First-principles data

According to r2SCAN+rVV10, the reaction O-H* + HfCpCl3 → O-HfCl3* + CpH (HfCpCl3 = trichloro(cyclopentadienyl)hafnium) on TiN(111) capped by 1 ML O in the next-layer N positions, with one in three O bearing H (0.93 nm² of surface per supercell) (remark: not checked against measurements) has an adsorbed-product state energy with respect to the isolated reactants of -1.46 eV, a ΔE, separated reactants → separated products of -1.06 eV and a desorption energy E_des of the gas-phase product of 0.40 eV. At the HSE06 on r2SCAN geometries level, an O atom (bonded to 3 In and 1 Ga; to 1 In, 1 Ga and 1 Zn without the defect; 3.98 Å from the defect) at interstitial H (charge -1; as H on metal; nearest metals Zn at 1.7 Å, In at 1.9 Å, Ga at 2.4 Å, Zn at 3.2 Å and In at 3.3 Å) in non-crystalline In–Ga–Zn oxide with [In]:[Ga]:[Zn] = 3:1:2 (remark: such values missed their lab check; a learned potential made the glass; usually not the lowest form at this charge) shows a ¹⁷O QCC (C_Q) of 2.31 MHz. At the scalar-relativistic CCSD(T) level, the Sr–Re pair (neutral atoms, isolated) (lowest-energy electronic solution found, vs. two non-interacting atoms) (remark: not checked against measurements) shows a two-body interaction energy at 0.6 Å separation of 1742.9 eV, a two-body interaction energy at 0.7 Å separation of 994.9 eV, a two-body interaction energy at 0.8 Å separation of 598.8 eV, a two-body interaction energy at 0.9 Å separation of 368.2 eV and a two-body interaction energy at 1 Å separation of 229.5 eV. According to PBE0-D3(BJ)/SMD//B3LYP-D4 with 12 explicit outer waters, the reaction of [TaO(OH)3(H2O)2] with H2NSO3⁻ and H⁺ in water to give [Ta(H2NSO3)(OH)4(H2O)] and H2O (ligand, in any protonation state: sulfamate) (remark: not checked against measurements, and ωB97M-V/SMD's mean absolute error on binding constants is 1.8 log units) has a log K value for the reaction at 25 °C of 0.5. At the r2SCAN on r2SCAN+rVV10 geometries level, the reaction Si-CH3 + H2O → Si-OH + CH4 of one molecule with one Si-CH3 bond in Si30C10O55H30 model of organosilicate glass (SiCOH) with a methyl-to-silicon ratio of 1:3 (minimum encountered when sampling such bonds) (remark: barely checked against measurements; the glass is a bond-switching model; probably about 0.2 eV too low, to judge by coupled cluster on molecules) shows a saddle-point energy (isolated molecule + pristine glass taken as zero) of 1.60 eV. According to r2SCAN-D4//ωB97X-D3(BJ), gaseous MoCl4(NEtMe) (name: tetrachloro(ethylmethylamido)molybdenum) (remark: not checked against measurements) has a first vertical ionization energy of 7.93 eV, a vertical electron affinity (VEA) of 2.53 eV, an EA_ad of 3.26 eV and an anion VDE of 3.31 eV. According to PBEsol, Ar_i migration in zinc-blende SiGe (an ordered alloy, path: the lowest for long-range travel, charge 0) (remark: not checked against measurements) has a migration energy of 1.30 eV, a migration volume (positive if pressure raises the barrier) of 1.5 Å3, a dE_m/dε for in-plane biaxial strain, (001) plane (ε > 0 in tension) of -9 meV/%, a lowest (signed) strain coefficient of the migration energy among orientations, under uniaxial tension along [110] of -73 meV/% and a largest (most positive) strain coefficient of the migration energy among orientations, under uniaxial tension along [110] of 64 meV/%. At the HSE06 on r2SCAN+rVV10 geometries level, rutile-phase TiO2 containing 2 Sc in place of Ti and 1 vacant O site per 8 formula units (lowest-energy config. found, fully strained (101) epi film on RuO2, SG P1) (remark: not checked against measurements) shows a calculated electronic band gap of 3.96 eV. At the B2GP-PLYP-D3(BJ)//ωB97X-D3(BJ) level, the gas-phase DI process e⁻ + H3PO3 → 2e⁻ + HOPHO⁺ + OH (parent molecule: phosphonic acid) (remark: not checked against measurements) shows a thermochemical onset at 0 K of 13.24 eV. According to B3LYP-D4/C-PCM with no outer waters, the [TeO2F3(OH)]²⁻ anion in water (six-coordinate octahedral, total spin 0) has an O–H bond length for the most positively charged H of 0.974 Å, a zero-point vibrational energy (ZPVE) of 62.9 kJ/mol and a coordination number of Te of 6. According to rev-vdW-DF2, H* on EtCp-precovered Ir(111) (1.9 EtCp/nm²) (slab area 1.61 × 10⁻¹⁴ cm² per cell) (remark: this method missed its lab check on clean surfaces; the clean surface's cell may differ in width) has a shift in adsorption energy vs. the clean surface (positive if weaker) of 0.14 eV. At the harmonic transition-state theory on optB88-vdW//rev-vdW-DF2 level, the reaction cyclo[C(C(CH)(CH3))CHCHC(CH3)CHCH]* → cyclo[C(C(CH)(CH3))CHCHC(CH2)CHCH]* + H* on Ru(10-11) (remark: the same calculation in rev-vdW-DF2 missed its lab check on barriers) shows a base-10 logarithm of the forward reaction rate constant in s⁻¹ at 200 °C of 10.7, a base-10 logarithm of the forward reaction rate constant in s⁻¹ at 300 °C of 11.1, a base-10 logarithm of the forward reaction rate constant in s⁻¹ at 400 °C of 11.3 and a log10 of the reverse rate constant in s⁻¹ at 300 °C, per site at unit coverages of 6.7. According to harmonic transition-state theory on optB88-vdW//rev-vdW-DF2, decomposition of adsorbed CCHCHCCHC(C)O to adsorbed CCHCHCCHCO and adsorbed atomic carbon on the Rh(211) surface (remark: the same calculation in rev-vdW-DF2 missed its lab check on barriers) has a base-10 logarithm of the forward reaction rate constant in s⁻¹ at 200 °C of 6.3, a base-10 logarithm of the forward reaction rate constant in s⁻¹ at 300 °C of 7.6, a base-10 logarithm of the forward reaction rate constant in s⁻¹ at 400 °C of 8.5 and a log10 of the reverse rate constant in s⁻¹ at 300 °C, per site at unit coverages of 0.5. According to PBE0-D3(BJ)//ωB97X-D3(BJ), the gas-phase reaction HfCpCl3 + SiF(OH)(OSiH3)2 → Hf(OSiF(OSiH3)2)Cl3 + CpH (second reactant: a molecular model of a silanol beside a fluoride; surface modeled: silica) (remark: not checked against measurements) has a ΔHr(T = 298 K) of 11.7 kJ/mol. According to transition-state theory on optB88-vdW//r2SCAN+rVV10, the reaction O-H* + Hf(NEtMe)4 → O-Hf(NEtMe)3* + HNEtMe (Hf(NEtMe)4 = tetrakis(ethylmethylamido)hafnium) on amorphous Si2N2O (1.7 NH2/nm², 3.4 OH/nm², 3.4 NH/nm²) (A = 1.18 nm², P = 10 Pa) (remark: r2SCAN+rVV10 missed its lab check on sticking probabilities; an upper limit; crowded by its periodic images; its edge-sharing tetrahedra may be unusually reactive; no saddle was found; one patch of a glass that a learned potential made; the slab has a lower form) has a log10 of the net rate per site in s⁻¹ at 150 °C, ignoring competing reactions of 4.1, a log10 of the net rate per site in s⁻¹ at 250 °C, ignoring competing reactions of 4.1, a log10 of the net rate per site in s⁻¹ at 350 °C, ignoring competing reactions of 4.0 and a log10 of the net rate per site in s⁻¹ at 450 °C, ignoring competing reactions of 4.0. According to r2SCAN+rVV10, one H2 molecule on free-standing graphene with a six-atom hole (one ring) whose 6 rim atoms are replaced by N (remark: the molecule can also react with the sheet) has a zero-point energy correction at the permeation transition state relative to the free gas of 0.089 eV. At the PBEsol level, wurtzite-type GaN doped with beryllium on 8.33% of the cation sites and oxygen on 8.33% of the anion sites (stress-free, Ga44Be4N44O4 SQS supercell, one configuration, monodomain) (remark: not checked against measurements) shows an elastic modulus C11 of 319 GPa, an elastic modulus C12 of 116 GPa, an elastic modulus C13 of 89 GPa, an elastic modulus C33 of 372 GPa and an elastic modulus C44 of 87 GPa. At the r2SCAN+rVV10 level, a surface O atom (bonded to H, O and Hf; donating an H bond to F; 0.2 Å below the adsorbate-free surface's top heavy atom) beside reacted XeF2 (split into Xe (on Hf) and 2 × F (on Hf)) on hydroxyl-covered monoclinic HfO2(-111) with OH densities of 2.3 nm⁻² (terminal) and 2.3 nm⁻² (bridging) (adsorbate coverage of 0.76 per nm²) (remark: other products may be lower) shows an O–H bond length of 1.04 Å, a d_O-O of 1.49 Å, an O–Hf bond length of 2.23 Å and a H···F hydrogen-bond length (as donor) of 1.41 Å. At the r2SCAN level, H in an interstitial position in c-boron nitride (zero net charge, N↑ − N↓ = 1) shows an on-site force constant of H along the softest direction of 3.9 eV/Å², an intermediate principal value of the onsite force-constant tensor Φii of the hydrogen atom of 3.9 eV/Å² and a largest eigenvalue of the on-site force-constant matrix of H of 27.1 eV/Å². According to r2SCAN+rVV10//rev-vdW-DF2, the reaction 11/2 AlH3(N(CH3)3)(g) + TaF5(g) → Al3Ta(s) + 5/2 AlHF2(g) + 11/2 N(CH3)3(g) + 7 H2(g) (remark: this method missed its lab check, putting depositions too far uphill) has a ΔE_elec of reaction of -1.09 eV, a reaction free energy ΔG(T = 200 °C, pi = 1 bar for each gas) of -6.51 eV, a reaction free energy ΔG(T = 300 °C, pi = 1 bar for each gas) of -7.55 eV and a reaction free energy ΔG(T = 400 °C, pi = 1 bar for each gas) of -8.60 eV. According to r2SCAN ΔSCF on r2SCAN+rVV10 geometries, a surface Si atom (bonded to 3 N, and to C of the adsorbate; 0.2 Å below the adsorbate-free surface's top heavy atom; one of 3 alike) beside reacted GaMe3 (split into Ga (on N) and 3 × CH3 (on Si)) on bare (0001) face of beta-Si3N4 (adsorbate coverage of 0.67 per nm²) (remark: its lab check passed, but had no case like this; the surface is metastable, as it has a lower form; other products may be lower) has a Si 2p3/2 binding energy (referenced to the vacuum level of the adsorbate-free surface, calibrated to one measured line) of 106.98 eV, a Si 2p3/2 relative binding energy (substrate line set to zero) of 0.17 eV, an initial-state contribution to the Si 2p3/2 core-level shift relative to the substrate peak of 0.13 eV and a screening component of the substrate-referenced silicon 2p3/2 binding-energy shift of 0.04 eV. At the scalar-relativistic PBE0 level, an isolated pair of neutral Ni and As atoms (lowest electronic state found, relative to the separate atoms) (remark: not checked against measurements) shows a two-body interaction energy at 0.6 Å separation of 807.0 eV, a two-body interaction energy at 0.7 Å separation of 467.7 eV, a two-body interaction energy at 0.8 Å separation of 277.3 eV, a two-body interaction energy at 0.9 Å separation of 164.8 eV, a two-body interaction energy at 1 Å separation of 96.79 eV and a two-body interaction energy at 1.1 Å separation of 57.49 eV. At the PBE0-D3(BJ)//ωB97X-D3(BJ) level, gaseous GeH3(SiMe3) (name: (trimethylsilyl)germane) (remark: not checked against measurements) shows an adiabatic IE of 8.33 eV. According to r2SCAN, an O atom (bonded to 1 In and 3 Ga; 2.61 Å from the defect) at an O vacancy holding one H (charge -1; as H on metal; the missing O was bonded to 1 In and 2 Ga; nearest metals Ga at 1.8 Å, Ga at 1.8 Å, In at 2.1 Å, Ga at 3.6 Å and Ga at 3.6 Å) in non-crystalline In–Ga–Zn oxide with [In]:[Ga]:[Zn] = 2:3:1 (remark: such values missed their lab check; a learned potential made the glass; it may ionize in a larger cell; metals trap two of the electrons, and in HSE06 such forms are almost never as stable as charge +1) has a ¹⁷O QCC (C_Q) of 1.75 MHz and an EFG asymmetry parameter η of 0.52. According to r2SCAN molecular dynamics, one impact of a neutral 5 eV F atom on rearranged form of amorphous SiO2 with F (incident along the normal, aimed at a point 0.1 Å from the highest Si atom, on a line that passes 0.89 Å from F 0.8 Å above the top and 0.10 Å from Si 0.4 Å below the top, slab at 0 K, depths below the host's highest atom, negative above it) (remark: one trajectory, not a mean; a learned potential made the glass) has an E_kin,proj(t = 1.3 fs) of 5.02 eV, an E_kin,proj(t = 10.1 fs) of 5.06 eV, an E_kin,proj(t = 19 fs) of 4.42 eV, an E_kin,proj(t = 24.8 fs) of 2.68 eV, an E_kin,proj(t = 32.3 fs) of 1.87 eV and an E_kin,proj(t = 47 fs) of 1.59 eV. According to scalar-relativistic r2SCAN, an isolated pair of neutral Co and Tl atoms (lowest electronic state found, classical scattering by the repulsive part of the potential, Co striking Tl at rest, by laboratory energy) (remark: not checked against measurements) has a nuclear stopping cross section at 129 eV of 210 eV Å², a nuclear stopping cross section at 387 eV of 399 eV Å², a nuclear stopping cross section at 1288 eV of 741 eV Å² and a nuclear stopping cross section at 3865 eV of 1240 eV Å². At the RPBE//rev-vdW-DF2 level, atomic phosphorus adsorbed on Al-terminated RuAl(100) (remark: the same calculation in rev-vdW-DF2 missed its lab check) shows a formation energy with PH3(g) and H2(g) as reference states of -1.11 eV. According to r2SCAN, t-ZrO2:Sc (P42/nmc) with 6.25% Sc on the cation sublattice and 1.56% charge-compensating V_O on the O sublattice (epitaxially strained to the (001) plane of the polar phase at 0% biaxial strain, in its own lowest-energy orientation, single Zr30Sc2O63 SQS) (remark: not checked against measurements) has a mean optical dielectric constant of 5.01. At the r2SCAN level, t-Hf0.5Zr0.5O2:Ca (P42/nmc) with 3.12% Ca on the cation sublattice and 1.56% charge-compensating V_O on the O sublattice (epitaxially strained to the (001) plane of the polar phase at 0% biaxial strain, in its own lowest-energy orientation, single Zr16Hf15CaO63 SQS) (remark: not checked against measurements) shows a mean optical dielectric constant of 4.83. At the transition-state theory on optB88-vdW//r2SCAN+rVV10 (no better than guessing on published processes) level, the initial uptake of (2,4-dimethylpentadienyl)(ethylcyclopentadienyl)ruthenium with no inhibitor on H-terminated Si(100)-(2×1) (one H per dimer atom) vs. a-SiO2 (4.1 OH/nm²) (precursor partial pressure 10 Pa) (remark: r2SCAN+rVV10 missed its lab check on sticking probabilities; first steps on ideal surfaces, not a film's selectivity; one patch of a glass that a learned potential made; the limits are for a further step that takes 1 s or no time; the slab has a lower form; this approach missed its lab check on selectivity; uptake on SiO2 is rough) shows a decadic logarithm of the rate of uptake on H-terminated Si normalised to that on SiO2 (lower bound, 150 °C) of -12.7 and an upper bound on log10 of the ratio of the uptake rate on H-terminated Si to that on SiO2 at 150 °C of -8.4. At the HSE06 + transition-state theory with a kT/h prefactor level, near-interface oxygen vacancy in a-HfO2/a-InGa3Zn2O8 (6.3 Å into the amorphous InGa3Zn2O8 from interface 1, total charge +2, reaction: H in the O vacancy + H on a nearby anion → the vacancy + H2) (remark: one path at one site in one model; the H2 is bound to the site; a doubtful saddle; an unconfirmed saddle; not checked against measurements) shows a log10 of the ZPE-corrected forward rate constant in s⁻¹ at 125 °C of -1.3 and a log10 of the ZPE-corrected forward rate constant in s⁻¹ at 400 °C of 4.7. At the PW6B95-D3(BJ)//ωB97X-D3(BJ) level, the O-transfer channel of the gas-phase MoO2Br2 + CO reaction leading to MoOBr2 + CO2 (remark: the same calculation in ωB97M-V missed its lab check on activation energies) shows a Δ‡H at 298 K (triplet PES, referenced to separated reactants) of 233.5 kJ/mol.